Relaxed structures from a DFT study of these cases:
- the (10-15)[1-210] symmetric tilt grain boundary in hcp Ru; pulled along its normal at 0 K with the lateral lattice held, 60-site bicrystal 2.7 Å across at its narrowest with boundaries 12 Å apart
- a perfect crystal of hcp Ru; pulled normal to (10-15) at 0 K with the lateral lattice held and no shear, in its smallest cell

They can include metastable forms, forms that only their symmetry keeps from distorting, and reference structures, such as a clean host or a free molecule. Many lattices were held, and may come from another functional. Learned potentials proposed many of the starting structures, and made any amorphous part.

A periodic cell (60 Ru atoms), relaxed in r2SCAN with the lattice held, which leaves a tensile stress of 0.2 GPa along z:
60
Lattice="2.7082 0 0 -1.3541 12.4795 0 0 0 24.5666" pbc="T T T"
Ru -0.684 11.313 0.702
Ru 0.671 5.28 0.79
Ru 2.026 0.828 1.71
Ru -0.682 7.363 1.652
Ru 0.671 3.023 2.154
Ru 0.671 9.66 2.273
Ru 2.026 5.206 3.025
Ru -0.682 11.796 3.315
Ru 0.673 7.465 3.888
Ru 2.025 1.621 4.058
Ru -0.681 9.62 4.647
Ru 0.671 3.766 4.794
Ru 0.672 11.858 5.519
Ru 2.027 5.989 5.567
Ru 0.672 1.544 6.336
Ru 0.671 8.195 6.421
Ru 2.026 3.791 7.063
Ru -0.683 10.36 7.256
Ru 0.672 5.994 7.835
Ru 2.026 0.094 8.103
Ru 0.671 2.329 8.793
Ru -0.681 8.181 8.754
Ru 0.673 10.362 9.493
Ru 2.027 4.582 9.555
Ru 0.673 0.14 10.42
Ru 0.673 6.706 10.437
Ru 2.025 2.445 10.972
Ru -0.68 8.828 11.33
Ru 0.673 4.463 11.84
Ru 0.675 11.01 11.955
Ru 2.034 1.17 12.985
Ru 0.676 7.206 13.074
Ru 2.029 5.121 13.934
Ru -0.678 11.654 13.992
Ru 0.676 9.461 14.443
Ru 0.677 2.822 14.557
Ru -0.679 7.276 15.309
Ru 2.03 0.686 15.599
Ru 0.675 5.018 16.172
Ru -0.678 10.863 16.342
Ru 2.029 2.862 16.931
Ru 0.676 8.716 17.078
Ru 0.675 0.625 17.803
Ru -0.679 6.494 17.851
Ru 0.676 10.938 18.62
Ru 0.676 4.287 18.704
Ru -0.679 8.692 19.348
Ru 2.03 2.122 19.541
Ru 0.675 6.487 20.119
Ru -0.678 12.388 20.387
Ru 2.029 4.301 21.039
Ru 0.675 10.154 21.077
Ru 0.674 2.119 21.777
Ru -0.679 7.899 21.84
Ru 0.675 5.776 22.721
Ru 0.674 12.343 22.703
Ru -0.679 10.036 23.256
Ru 2.028 3.654 23.618
Ru 0.674 8.02 24.123
Ru 0.674 1.472 24.239

A periodic cell (60 Ru atoms), relaxed in r2SCAN with the lattice held, which leaves a tensile stress of 13.4 GPa along z:
60
Lattice="2.7082 0 0 -1.3541 12.4795 0 0 0 25.3036" pbc="T T T"
Ru 0.674 5.212 0.837
Ru -0.682 11.203 0.772
Ru 2.029 0.785 1.748
Ru -0.679 7.332 1.698
Ru 0.676 2.969 2.353
Ru 0.674 9.635 2.427
Ru 2.029 5.192 3.12
Ru -0.679 11.784 3.451
Ru 0.675 7.434 4.005
Ru 2.03 1.571 4.18
Ru -0.679 9.603 4.814
Ru 0.675 3.752 4.949
Ru 2.029 5.968 5.733
Ru 0.676 11.839 5.691
Ru 0.676 1.532 6.534
Ru 0.674 8.174 6.601
Ru 2.029 3.771 7.272
Ru -0.68 10.343 7.486
Ru 0.675 5.976 8.061
Ru 2.028 0.084 8.325
Ru -0.68 8.161 8.993
Ru 0.674 2.319 9.055
Ru 2.028 4.562 9.809
Ru 0.674 10.364 9.764
Ru 0.673 0.127 10.686
Ru 0.673 6.708 10.726
Ru 2.027 2.442 11.288
Ru -0.681 8.837 11.563
Ru 0.673 4.521 12.16
Ru 0.672 11.041 12.298
Ru 2.029 1.277 13.424
Ru 0.674 7.265 13.489
Ru 2.028 5.146 14.35
Ru -0.681 11.693 14.399
Ru 0.672 9.509 15.004
Ru 0.673 2.843 15.079
Ru -0.681 7.286 15.772
Ru 2.026 0.694 16.103
Ru 0.672 5.044 16.657
Ru -0.682 10.908 16.831
Ru 2.026 2.876 17.467
Ru 0.673 8.726 17.601
Ru 0.672 0.639 18.343
Ru -0.681 6.511 18.384
Ru 0.672 10.946 19.186
Ru 0.673 4.304 19.253
Ru -0.681 8.707 19.924
Ru 2.027 2.135 20.139
Ru 0.673 6.503 20.713
Ru -0.68 12.395 20.977
Ru 2.027 4.318 21.645
Ru 0.674 10.16 21.707
Ru 0.673 2.115 22.416
Ru -0.68 7.917 22.461
Ru 0.674 12.351 23.338
Ru 0.674 5.77 23.378
Ru -0.679 10.036 23.939
Ru 2.029 3.642 24.215
Ru 0.675 7.957 24.812
Ru 0.675 1.437 24.95

A periodic cell (60 Ru atoms), relaxed in r2SCAN with the lattice held, which leaves a tensile stress of 23.1 GPa along z:
60
Lattice="2.7082 0 0 -1.3541 12.4795 0 0 0 26.0406" pbc="T T T"
Ru 0.677 5.219 0.887
Ru -0.679 11.09 0.861
Ru 2.031 0.751 1.777
Ru -0.678 7.336 1.768
Ru 0.677 2.949 2.527
Ru 0.676 9.632 2.597
Ru 2.03 5.196 3.2
Ru -0.678 11.788 3.595
Ru 0.675 7.421 4.134
Ru 2.03 1.55 4.299
Ru -0.678 9.604 4.992
Ru 0.676 3.755 5.102
Ru 2.029 5.962 5.902
Ru 0.675 11.841 5.86
Ru 0.676 1.54 6.725
Ru 0.675 8.175 6.783
Ru 2.029 3.775 7.481
Ru -0.68 10.343 7.71
Ru 0.675 5.979 8.287
Ru 2.029 0.096 8.534
Ru -0.679 8.161 9.237
Ru 0.675 2.334 9.312
Ru 0.675 10.38 10.021
Ru 2.03 4.562 10.064
Ru 0.677 0.142 10.914
Ru 0.675 6.739 11.019
Ru 2.03 2.446 11.599
Ru -0.679 8.881 11.804
Ru 0.677 4.591 12.464
Ru 0.675 11.116 12.614
Ru 2.033 1.399 13.881
Ru 0.678 7.271 13.907
Ru 2.033 5.153 14.788
Ru -0.677 11.738 14.798
Ru 0.677 9.539 15.547
Ru 0.678 2.857 15.617
Ru -0.676 7.293 16.22
Ru 2.032 0.701 16.615
Ru 0.678 5.068 17.154
Ru -0.677 10.939 17.318
Ru 2.032 2.885 18.011
Ru 0.678 8.734 18.122
Ru 0.678 0.648 18.88
Ru -0.676 6.527 18.923
Ru 0.678 10.949 19.745
Ru 0.678 4.314 19.802
Ru -0.676 8.715 20.501
Ru 2.033 2.147 20.729
Ru 0.678 6.511 21.308
Ru -0.676 12.394 21.554
Ru 2.032 4.329 22.257
Ru 0.678 10.156 22.332
Ru 0.678 2.11 23.041
Ru -0.676 7.928 23.084
Ru 0.677 12.348 23.934
Ru 0.678 5.751 24.039
Ru -0.677 10.044 24.619
Ru 2.031 3.609 24.824
Ru 0.677 7.898 25.485
Ru 0.679 1.373 25.634

A periodic cell (60 Ru atoms), relaxed in r2SCAN with the lattice held, which leaves a tensile stress of 28.8 GPa along z:
60
Lattice="2.7082 0 0 -1.3541 12.4795 0 0 0 26.7776" pbc="T T T"
Ru 0.676 5.463 0.904
Ru -0.677 11.058 0.957
Ru 2.031 0.791 1.807
Ru -0.678 7.473 1.924
Ru 0.677 3.021 2.728
Ru 0.678 9.724 2.784
Ru 2.031 5.279 3.253
Ru -0.676 11.881 3.739
Ru 0.678 7.494 4.292
Ru 2.031 1.625 4.441
Ru -0.676 9.697 5.176
Ru 0.677 3.846 5.28
Ru 0.679 11.93 6.026
Ru 2.032 6.037 6.106
Ru 0.68 1.643 6.913
Ru 0.679 8.267 6.95
Ru 2.034 3.862 7.698
Ru -0.675 10.424 7.908
Ru 0.681 6.078 8.507
Ru 2.034 0.196 8.732
Ru -0.674 8.226 9.493
Ru 0.681 2.438 9.569
Ru 0.68 10.484 10.241
Ru 2.035 4.652 10.345
Ru 0.681 0.251 11.115
Ru 0.681 6.878 11.36
Ru 2.035 2.496 11.895
Ru -0.674 9.061 11.997
Ru 0.68 4.722 12.733
Ru 0.679 11.269 12.888
Ru 2.034 1.431 14.346
Ru 0.681 7.027 14.293
Ru -0.674 11.699 15.197
Ru 2.035 5.017 15.313
Ru 0.68 9.469 16.116
Ru 0.68 2.766 16.173
Ru -0.673 7.211 16.642
Ru 2.033 0.609 17.127
Ru 0.679 4.996 17.681
Ru -0.674 10.864 17.83
Ru 2.033 2.793 18.564
Ru 0.679 8.644 18.668
Ru 0.678 0.56 19.415
Ru -0.675 6.453 19.495
Ru 0.678 4.224 20.338
Ru 0.678 10.847 20.302
Ru -0.677 8.628 21.087
Ru 2.032 2.066 21.296
Ru 0.677 6.413 21.896
Ru -0.677 12.295 22.12
Ru 2.031 4.264 22.881
Ru 0.676 10.052 22.957
Ru 0.677 2.007 23.63
Ru -0.677 7.839 23.733
Ru 0.676 12.24 24.503
Ru 0.677 5.613 24.747
Ru -0.678 9.995 25.283
Ru 2.031 3.43 25.385
Ru 0.677 7.768 26.121
Ru 0.678 1.222 26.276

A periodic cell (60 Ru atoms), relaxed in r2SCAN with the lattice held, which leaves a tensile stress of 29.6 GPa along z:
60
Lattice="2.7082 0 0 -1.3541 12.4795 0 0 0 26.9619" pbc="T T T"
Ru 0.675 5.522 0.906
Ru -0.679 11.062 0.99
Ru 2.031 0.801 1.804
Ru -0.679 7.504 1.963
Ru 0.675 3.036 2.768
Ru 0.676 9.742 2.823
Ru 2.029 5.293 3.256
Ru -0.678 11.903 3.765
Ru 0.675 7.508 4.322
Ru 2.029 1.645 4.475
Ru -0.678 9.717 5.212
Ru 0.675 3.869 5.319
Ru 0.676 11.949 6.058
Ru 2.029 6.055 6.163
Ru 0.676 1.667 6.952
Ru 0.676 8.289 6.98
Ru 2.031 3.883 7.742
Ru -0.678 10.442 7.945
Ru 0.677 6.105 8.557
Ru 2.031 0.219 8.769
Ru -0.677 8.241 9.548
Ru 0.677 2.46 9.616
Ru 0.677 10.509 10.279
Ru 2.031 4.671 10.414
Ru 0.679 0.274 11.155
Ru 0.678 6.91 11.428
Ru 2.032 2.501 11.942
Ru -0.677 9.107 12.035
Ru 0.677 4.743 12.785
Ru 0.678 11.301 12.944
Ru 0.683 6.97 14.39
Ru 2.037 1.431 14.474
Ru -0.673 11.692 15.286
Ru 2.037 4.989 15.446
Ru 0.682 2.751 16.307
Ru 0.683 9.457 16.252
Ru -0.671 7.199 16.74
Ru 2.036 0.59 17.248
Ru 0.682 4.985 17.805
Ru -0.671 10.849 17.958
Ru 2.036 2.776 18.695
Ru 0.683 8.625 18.802
Ru 0.682 0.545 19.54
Ru -0.672 6.439 19.646
Ru 0.681 10.826 20.435
Ru 0.682 4.205 20.463
Ru -0.673 8.611 21.225
Ru 2.036 2.052 21.428
Ru 0.681 6.389 22.039
Ru -0.673 12.275 22.252
Ru 2.035 4.253 23.031
Ru 0.681 10.034 23.098
Ru 0.681 1.986 23.762
Ru -0.673 7.824 23.895
Ru 0.68 12.22 24.638
Ru 0.68 5.585 24.911
Ru -0.673 9.993 25.425
Ru 2.035 3.389 25.519
Ru 0.68 7.753 26.267
Ru 0.68 1.194 26.426

A periodic cell (60 Ru atoms), relaxed in PBEsol with the lattice held, which leaves a tensile stress of 0.4 GPa along z:
60
Lattice="2.6925 0 0 -1.3462 12.4072 0 0 0 24.4244" pbc="T T T"
Ru -0.679 11.268 0.688
Ru 0.668 5.272 0.773
Ru -0.677 7.336 1.646
Ru 2.016 0.832 1.699
Ru 0.669 3.02 2.114
Ru 0.668 9.611 2.249
Ru 2.016 5.184 3.001
Ru -0.677 11.733 3.287
Ru 0.67 7.428 3.865
Ru 2.015 1.62 4.03
Ru -0.676 9.572 4.618
Ru 0.669 3.75 4.759
Ru 2.016 5.958 5.533
Ru 0.67 11.792 5.483
Ru 0.67 1.54 6.291
Ru 0.669 8.152 6.382
Ru 2.015 3.772 7.017
Ru -0.677 10.305 7.212
Ru 0.669 5.962 7.789
Ru 2.015 0.096 8.05
Ru 0.669 2.317 8.735
Ru -0.677 8.135 8.7
Ru 0.669 10.302 9.44
Ru 2.015 4.555 9.501
Ru 0.67 0.143 10.357
Ru 0.669 6.666 10.376
Ru 2.015 2.427 10.901
Ru -0.677 8.775 11.279
Ru 0.67 4.429 11.772
Ru 0.67 10.945 11.885
Ru 2.02 1.143 12.901
Ru 0.672 7.137 12.985
Ru 2.017 5.073 13.858
Ru -0.675 11.578 13.911
Ru 0.671 9.389 14.324
Ru 0.673 2.798 14.463
Ru -0.675 7.226 15.213
Ru 2.018 0.675 15.5
Ru 0.671 4.981 16.077
Ru -0.674 10.789 16.242
Ru 2.017 2.837 16.83
Ru 0.672 8.659 16.971
Ru 0.672 0.616 17.696
Ru -0.676 6.451 17.746
Ru 0.671 10.869 18.503
Ru 0.672 4.257 18.595
Ru -0.674 8.637 19.23
Ru 2.018 2.103 19.425
Ru 0.671 6.446 20.002
Ru -0.674 12.312 20.263
Ru 2.018 4.273 20.913
Ru 0.671 10.092 20.947
Ru 0.672 2.106 21.652
Ru -0.674 7.853 21.713
Ru 0.672 5.742 22.588
Ru 0.671 12.265 22.571
Ru -0.674 9.981 23.113
Ru 2.018 3.634 23.492
Ru 0.671 7.979 23.984
Ru 0.671 1.464 24.098

A periodic cell (60 Ru atoms), relaxed in PBEsol with the lattice held, which leaves a tensile stress of 14.1 GPa along z:
60
Lattice="2.6925 0 0 -1.3462 12.4072 0 0 0 25.1571" pbc="T T T"
Ru 0.662 5.208 0.819
Ru -0.685 11.165 0.757
Ru 2.01 0.792 1.74
Ru -0.683 7.31 1.692
Ru 0.664 2.969 2.309
Ru 0.663 9.59 2.403
Ru 2.009 5.173 3.098
Ru -0.683 11.727 3.422
Ru 0.663 7.403 3.98
Ru 2.01 1.578 4.15
Ru -0.682 9.559 4.783
Ru 0.663 3.743 4.915
Ru 2.009 5.945 5.699
Ru 0.664 11.78 5.655
Ru 0.664 1.535 6.487
Ru 0.663 8.137 6.564
Ru 2.01 3.76 7.226
Ru -0.683 10.295 7.442
Ru 0.664 5.951 8.015
Ru 2.009 0.092 8.274
Ru -0.682 8.123 8.94
Ru 0.664 2.314 8.995
Ru 0.664 10.312 9.712
Ru 2.01 4.544 9.758
Ru 0.664 0.138 10.627
Ru 0.663 6.674 10.666
Ru 2.009 2.429 11.21
Ru -0.682 8.792 11.508
Ru 0.664 4.488 12.096
Ru 0.663 10.978 12.232
Ru 2.013 1.252 13.335
Ru 0.666 7.209 13.398
Ru 2.012 5.107 14.271
Ru -0.681 11.626 14.319
Ru 0.665 9.449 14.887
Ru 0.666 2.828 14.981
Ru -0.681 7.245 15.677
Ru 2.011 0.691 16
Ru 0.665 5.014 16.559
Ru -0.681 10.839 16.729
Ru 2.011 2.859 17.362
Ru 0.666 8.676 17.493
Ru 0.665 0.638 18.234
Ru -0.681 6.473 18.277
Ru 0.666 4.281 19.143
Ru 0.665 10.883 19.067
Ru -0.681 8.658 19.805
Ru 2.012 2.123 20.02
Ru 0.665 6.467 20.594
Ru -0.68 12.326 20.853
Ru 2.011 4.295 21.519
Ru 0.665 10.104 21.573
Ru 0.665 2.106 22.29
Ru -0.681 7.874 22.337
Ru 0.666 5.743 23.245
Ru 0.665 12.28 23.206
Ru -0.681 9.989 23.788
Ru 2.011 3.625 24.085
Ru 0.665 7.931 24.674
Ru 0.665 1.439 24.811

A periodic cell (60 Ru atoms), relaxed in PBEsol with the lattice held, which leaves a tensile stress of 24.3 GPa along z:
60
Lattice="2.6925 0 0 -1.3462 12.4072 0 0 0 25.8898" pbc="T T T"
Ru -0.683 11.06 0.838
Ru 0.664 5.208 0.864
Ru 2.011 0.76 1.777
Ru -0.682 7.316 1.759
Ru 0.664 2.95 2.488
Ru 0.665 9.587 2.571
Ru 2.01 5.18 3.179
Ru -0.682 11.731 3.561
Ru 0.664 7.392 4.108
Ru 2.011 1.558 4.271
Ru -0.682 9.561 4.956
Ru 0.664 3.747 5.065
Ru 0.664 11.783 5.823
Ru 2.01 5.942 5.867
Ru 0.664 1.544 6.678
Ru 0.663 8.138 6.745
Ru 2.01 3.764 7.434
Ru -0.683 10.297 7.661
Ru 0.664 5.954 8.239
Ru 2.009 0.104 8.484
Ru -0.683 8.123 9.182
Ru 0.664 2.328 9.252
Ru 2.01 4.545 10.011
Ru 0.664 10.328 9.969
Ru 0.664 0.152 10.857
Ru 0.663 6.705 10.958
Ru 2.01 2.434 11.521
Ru -0.682 8.836 11.745
Ru 0.663 4.558 12.399
Ru 0.663 11.051 12.548
Ru 2.012 1.354 13.784
Ru 0.665 7.204 13.809
Ru 2.012 5.098 14.705
Ru -0.681 11.653 14.721
Ru 0.665 9.464 15.434
Ru 0.665 2.826 15.517
Ru -0.681 7.234 16.124
Ru 2.011 0.683 16.506
Ru 0.665 5.022 17.054
Ru -0.681 10.856 17.215
Ru 2.011 2.852 17.902
Ru 0.665 8.667 18.01
Ru 0.665 0.631 18.768
Ru -0.68 6.473 18.813
Ru 0.665 10.87 19.623
Ru 0.666 4.275 19.69
Ru -0.681 8.65 20.379
Ru 2.012 2.118 20.608
Ru 0.666 6.459 21.184
Ru -0.68 12.31 21.43
Ru 2.012 4.291 22.128
Ru 0.664 10.086 22.197
Ru 0.665 2.085 22.914
Ru -0.681 7.868 22.956
Ru 0.666 12.262 23.803
Ru 0.667 5.709 23.902
Ru -0.681 9.98 24.466
Ru 2.013 3.578 24.691
Ru 0.665 7.856 25.344
Ru 0.667 1.363 25.493

A periodic cell (60 Ru atoms), relaxed in PBEsol with the lattice held, which leaves a tensile stress of 30.6 GPa along z:
60
Lattice="2.6925 0 0 -1.3462 12.4072 0 0 0 26.6226" pbc="T T T"
Ru 0.663 5.383 0.908
Ru -0.682 11.021 0.937
Ru 2.01 0.794 1.812
Ru -0.683 7.419 1.887
Ru 0.664 3.009 2.687
Ru 0.664 9.658 2.757
Ru 2.009 5.252 3.252
Ru -0.682 11.809 3.694
Ru 0.664 7.451 4.258
Ru 2.01 1.617 4.41
Ru -0.681 9.639 5.135
Ru 0.664 3.822 5.236
Ru 0.665 11.857 5.984
Ru 2.01 6.006 6.059
Ru 0.665 1.63 6.862
Ru 0.665 8.212 6.917
Ru 2.012 3.838 7.65
Ru -0.681 10.366 7.86
Ru 0.666 6.033 8.461
Ru 2.012 0.189 8.68
Ru -0.681 8.184 9.425
Ru 0.667 2.415 9.508
Ru 0.666 10.417 10.193
Ru 2.012 4.619 10.281
Ru 0.667 0.243 11.055
Ru 0.665 6.818 11.269
Ru 2.013 2.48 11.818
Ru -0.68 8.986 11.942
Ru 0.665 4.677 12.67
Ru 0.665 11.19 12.819
Ru 2.012 1.384 14.248
Ru 0.667 7.021 14.216
Ru -0.681 11.61 15.124
Ru 2.012 4.985 15.197
Ru 0.666 9.395 15.997
Ru 0.665 2.745 16.067
Ru -0.68 7.151 16.562
Ru 2.012 0.596 17.005
Ru 0.665 4.953 17.57
Ru -0.681 10.787 17.721
Ru 2.011 2.765 18.446
Ru 0.666 8.582 18.546
Ru 0.665 0.547 19.295
Ru -0.681 6.399 19.37
Ru 0.664 4.192 20.228
Ru 0.664 10.774 20.172
Ru -0.682 8.566 20.96
Ru 2.011 2.038 21.17
Ru 0.663 6.371 21.772
Ru -0.682 12.215 21.99
Ru 2.011 4.219 22.734
Ru 0.663 9.989 22.819
Ru 0.664 1.987 23.503
Ru -0.683 7.786 23.592
Ru 0.663 12.161 24.365
Ru 0.665 5.586 24.578
Ru -0.683 9.924 25.129
Ru 2.011 3.418 25.252
Ru 0.664 7.727 25.981
Ru 0.665 1.214 26.129

A periodic cell (60 Ru atoms), relaxed in PBEsol with the lattice held, which leaves a tensile stress of 31.5 GPa along z:
60
Lattice="2.6925 0 0 -1.3462 12.4072 0 0 0 26.8057" pbc="T T T"
Ru 0.66 5.435 0.944
Ru -0.685 11.029 0.986
Ru 2.008 0.814 1.831
Ru -0.685 7.453 1.94
Ru 0.662 3.033 2.745
Ru 0.662 9.683 2.813
Ru 2.008 5.277 3.287
Ru -0.684 11.838 3.731
Ru 0.661 7.473 4.306
Ru 2.008 1.642 4.459
Ru -0.684 9.667 5.187
Ru 0.662 3.849 5.29
Ru 0.663 11.883 6.029
Ru 2.007 6.029 6.123
Ru 0.663 1.658 6.915
Ru 0.663 8.238 6.964
Ru 2.01 3.863 7.711
Ru -0.684 10.391 7.908
Ru 0.664 6.06 8.527
Ru 2.01 0.216 8.731
Ru -0.683 8.206 9.487
Ru 0.664 2.44 9.572
Ru 0.664 10.446 10.245
Ru 2.01 4.64 10.362
Ru 0.665 0.268 11.107
Ru 0.664 6.851 11.341
Ru 2.01 2.49 11.883
Ru -0.682 9.033 11.989
Ru 0.664 4.701 12.736
Ru 0.664 11.22 12.885
Ru 0.667 6.957 14.345
Ru 2.013 1.362 14.387
Ru -0.681 11.578 15.233
Ru 2.013 4.939 15.34
Ru 0.667 9.36 16.146
Ru 0.667 2.709 16.215
Ru -0.68 7.115 16.688
Ru 2.013 0.554 17.133
Ru 0.666 4.919 17.708
Ru -0.679 10.749 17.862
Ru 2.012 2.725 18.589
Ru 0.666 8.543 18.692
Ru 0.666 0.509 19.431
Ru -0.68 6.362 19.525
Ru 0.665 10.734 20.316
Ru 0.665 4.153 20.366
Ru -0.681 8.529 21.112
Ru 2.012 2.001 21.312
Ru 0.665 6.331 21.929
Ru -0.681 12.175 22.134
Ru 2.01 4.185 22.89
Ru 0.664 9.951 22.974
Ru 0.664 1.946 23.647
Ru -0.682 7.751 23.765
Ru 0.664 12.122 24.508
Ru 0.664 5.539 24.745
Ru -0.682 9.901 25.285
Ru 2.011 3.357 25.393
Ru 0.664 7.69 26.139
Ru 0.664 1.17 26.287

A periodic cell (60 Ru atoms), relaxed in RPBE with the lattice held, which leaves a tensile stress of 0.1 GPa along z:
60
Lattice="2.7352 0 0 -1.3676 12.6041 0 0 0 24.8119" pbc="T T T"
Ru -0.692 11.428 0.705
Ru 0.679 5.336 0.794
Ru 2.046 0.833 1.725
Ru -0.688 7.435 1.67
Ru 0.678 3.051 2.169
Ru 0.677 9.753 2.293
Ru 2.047 5.255 3.052
Ru -0.689 11.911 3.346
Ru 0.679 7.537 3.926
Ru 2.046 1.634 4.095
Ru -0.688 9.713 4.691
Ru 0.679 3.8 4.839
Ru 2.047 6.045 5.621
Ru 0.679 11.973 5.572
Ru 0.679 1.556 6.395
Ru 0.679 8.273 6.483
Ru 2.047 3.825 7.131
Ru -0.689 10.46 7.328
Ru 0.679 6.05 7.912
Ru 2.046 0.091 8.18
Ru -0.688 8.258 8.839
Ru 0.679 2.347 8.875
Ru 0.68 10.46 9.587
Ru 2.047 4.624 9.65
Ru 0.68 0.138 10.521
Ru 0.679 6.768 10.539
Ru 2.046 2.463 11.074
Ru -0.686 8.912 11.444
Ru 0.68 4.497 11.957
Ru 0.681 11.116 12.073
Ru 2.053 1.169 13.111
Ru 0.683 7.261 13.2
Ru 2.049 5.162 14.075
Ru -0.685 11.764 14.131
Ru 0.683 9.546 14.574
Ru 0.684 2.843 14.699
Ru -0.686 7.342 15.458
Ru 2.05 0.686 15.751
Ru 0.682 5.06 16.332
Ru -0.685 10.963 16.501
Ru 2.049 2.883 17.098
Ru 0.683 8.797 17.245
Ru 0.682 0.623 17.978
Ru -0.685 6.551 18.027
Ru 0.682 11.04 18.801
Ru 0.682 4.323 18.889
Ru -0.685 8.771 19.537
Ru 2.05 2.136 19.733
Ru 0.682 6.546 20.318
Ru -0.686 12.506 20.585
Ru 2.048 4.338 21.245
Ru 0.682 10.249 21.281
Ru 0.681 2.136 21.992
Ru -0.686 7.972 22.057
Ru 0.681 5.827 22.945
Ru 0.68 12.458 22.925
Ru -0.686 10.133 23.48
Ru 2.047 3.685 23.85
Ru 0.681 8.099 24.363
Ru 0.679 1.479 24.478

A periodic cell (60 Ru atoms), relaxed in RPBE with the lattice held, which leaves a tensile stress of 11.7 GPa along z:
60
Lattice="2.7352 0 0 -1.3676 12.6041 0 0 0 25.5563" pbc="T T T"
Ru 0.678 5.277 0.842
Ru -0.692 11.321 0.776
Ru -0.689 7.409 1.718
Ru 2.045 0.793 1.766
Ru 0.678 3.001 2.366
Ru 0.677 9.734 2.449
Ru 2.046 5.245 3.149
Ru -0.69 11.904 3.483
Ru 0.678 7.511 4.044
Ru 2.045 1.59 4.218
Ru -0.689 9.701 4.861
Ru 0.678 3.791 4.995
Ru 0.678 11.96 5.746
Ru 2.045 6.03 5.789
Ru 0.678 1.55 6.595
Ru 0.677 8.258 6.667
Ru 2.045 3.812 7.341
Ru -0.691 10.449 7.561
Ru 0.678 6.037 8.141
Ru 2.044 0.086 8.406
Ru 0.677 2.344 9.139
Ru -0.69 8.244 9.081
Ru 2.045 4.608 9.907
Ru 0.678 10.468 9.862
Ru 0.678 0.131 10.792
Ru 0.677 6.776 10.831
Ru 2.044 2.464 11.389
Ru -0.689 8.927 11.678
Ru 0.677 4.558 12.281
Ru 0.677 11.151 12.422
Ru 2.049 1.278 13.554
Ru 0.679 7.321 13.62
Ru 2.047 5.189 14.496
Ru -0.689 11.806 14.545
Ru 0.679 9.598 15.143
Ru 0.68 2.865 15.227
Ru -0.689 7.353 15.927
Ru 2.046 0.694 16.262
Ru 0.679 5.088 16.822
Ru -0.688 11.008 16.996
Ru 2.047 2.898 17.639
Ru 0.679 8.807 17.774
Ru 0.679 0.638 18.524
Ru -0.688 6.568 18.567
Ru 0.68 4.34 19.445
Ru 0.679 11.049 19.374
Ru -0.689 8.787 20.12
Ru 2.047 2.149 20.339
Ru 0.679 6.561 20.919
Ru -0.688 12.512 21.184
Ru 2.047 4.354 21.859
Ru 0.679 10.254 21.918
Ru 0.679 2.13 22.64
Ru -0.689 7.989 22.685
Ru 0.68 5.821 23.609
Ru 0.679 12.467 23.57
Ru -0.688 10.133 24.168
Ru 2.047 3.671 24.455
Ru 0.679 8.038 25.059
Ru 0.68 1.447 25.2

A periodic cell (60 Ru atoms), relaxed in RPBE with the lattice held, which leaves a tensile stress of 20.2 GPa along z:
60
Lattice="2.7352 0 0 -1.3676 12.6041 0 0 0 26.3007" pbc="T T T"
Ru 0.679 5.309 0.885
Ru -0.69 11.218 0.858
Ru 2.046 0.769 1.801
Ru -0.689 7.434 1.796
Ru 0.679 2.995 2.546
Ru 0.678 9.746 2.625
Ru 2.046 5.265 3.228
Ru -0.689 11.921 3.626
Ru 0.679 7.513 4.178
Ru 2.046 1.583 4.337
Ru -0.688 9.717 5.041
Ru 0.679 3.809 5.147
Ru 0.68 11.976 5.916
Ru 2.046 6.038 5.96
Ru 0.679 1.573 6.787
Ru 0.68 8.273 6.848
Ru 2.048 3.828 7.551
Ru -0.688 10.463 7.783
Ru 0.68 6.054 8.366
Ru 2.047 0.113 8.616
Ru -0.688 8.255 9.327
Ru 0.681 2.374 9.4
Ru 0.68 10.497 10.12
Ru 2.049 4.623 10.161
Ru 0.681 0.162 11.02
Ru 0.68 6.822 11.131
Ru 2.049 2.481 11.704
Ru -0.687 8.99 11.912
Ru 0.681 4.646 12.583
Ru 0.681 11.239 12.735
Ru 2.053 1.379 14.009
Ru 0.684 7.287 14.036
Ru 2.052 5.163 14.947
Ru -0.684 11.827 14.951
Ru 0.684 9.601 15.698
Ru 0.685 2.85 15.776
Ru -0.683 7.331 16.379
Ru 2.052 0.675 16.777
Ru 0.684 5.083 17.329
Ru -0.684 11.013 17.488
Ru 2.052 2.879 18.192
Ru 0.684 8.788 18.298
Ru 0.683 0.621 19.067
Ru -0.684 6.559 19.111
Ru 0.684 11.025 19.938
Ru 0.684 4.324 20
Ru -0.685 8.769 20.702
Ru 2.051 2.134 20.934
Ru 0.683 6.543 21.517
Ru -0.684 12.485 21.767
Ru 2.051 4.342 22.478
Ru 0.682 10.224 22.551
Ru 0.683 2.1 23.272
Ru -0.686 7.975 23.312
Ru 0.682 12.436 24.172
Ru 0.683 5.776 24.281
Ru -0.686 10.116 24.855
Ru 2.05 3.609 25.063
Ru 0.681 7.952 25.733
Ru 0.682 1.359 25.887
